{"compound": "WMoZrO₈", "space_group": "#8", "system": "uniaxial [010] strain of -1.5%", "method": "GGA-PBEsol", "lattice parameter a [angstrom]": 9.764, "b-axis length [angstrom]": 5.929, "lattice constant c [angstrom]": 6.431, "mass density [g cm⁻³]": 4.520, "mean nearest-neighbour (NN) spacing [angstrom]": 1.809, "minimum first-shell distance around O [angstrom]": 1.760}